Simulation summary

formula & symmetry & system & functional & remark & result \\
\hline
BiInKCs & R3m & under an applied pressure of 1 GPa & r2SCAN meta-GGA & - & volume 41.1 Å³/atom \\
Hg5S2Te3 & I-4m2 & - & GGA-PBEsol & without LO-TO splitting & highest zone-center phonon frequency 226 cm-1 \\